ZrMn6GaGe5 [P-6m2] by HISS → calculated bandgap energy 0.00 eV
In2Al2Se3Te [Pm] by HSE06+D3(BJ) → calculated bandgap energy 1.55 eV
K2CaSnO4 [P2/m] by r2SCAN meta-GGA → average electron effective mass 0.36 mₑ
ordered Zr0.5Ti0.5N [C2] by mBEEF (remark: doubtful: it includes the strain energy of another functional's geometry) → formation enthalpy -1.78 eV/atom
CsBrF6 [R-3m], on the lattice of CsClF6 by HSE06 hybrid DFT → calculated smallest direct gap 5.347 eV, 50th-percentile optical transition energy 9.528 eV
BaRhBiO6 [P-31m] by r2SCAN meta-GGA → formation enthalpy -1.42 eV/atom
CaRuCuSi2 [I-4m2] by WC+SOC → calculated bandgap energy 0.00 eV
TiRu3 [Imm2] by PET-OMat-S (machine-learned potential) → compression modulus 219 GPa
Hf2Pt3Ni3 [Pmmm] by rev-vdW-DF2 (remark: doubtful: it includes the strain energy of another functional's geometry) → formation enthalpy -0.85 eV/atom
Sc3GaAl3P7 [R3m] by PET-MAD-S 1.6 (machine-learned potential) → arithmetic mean of the Voigt and Reuss shear moduli 14.59 GPa, VRH-averaged elastic modulus E 41.03 GPa, elastic stiffness constant C11 114.2 GPa, elastic stiffness constant C12 49.55 GPa, elastic stiffness constant C13 45.78 GPa, elastic stiffness constant C33 148.9 GPa
In2O2Te [I4/mmm] by HSE06 hybrid DFT (remark: without LO-TO splitting) → top zone-centre optical mode 560 cm-1
Rb2VSeCl5 [I4mm] by r2SCAN meta-GGA (remark: doubtful) → directional harmonic mean hole mass ⟨1/mh*⟩⁻¹ 1.521 mₑ